{"compound": "amorphous InGaZnO4", "system": "O atom (bonded to 2 Ga and 1 Zn; 3.30 Å from the defect) at an O vacancy holding one H (charge +1; as H on metal; the missing O was bonded to 1 In and 2 Zn; nearest metals Zn at 2.0 Å, In at 2.1 Å, Zn at 2.3 Å, Ga at 2.8 Å and Ga at 3.0 Å)", "method": "r2SCAN meta-GGA", "remark": "not checked against measurements; a learned potential made the glass; without the cell's charged background, about 0.2 eV higher per unit of positive charge; with the core hole its sign may differ", "initial-state O 1s binding-energy shift (relative to its element's mean in the defect-free film) [eV]": 0.11, "initial-state O 1s binding-energy shift (relative to the same atom without the defect) [eV]": 0.16}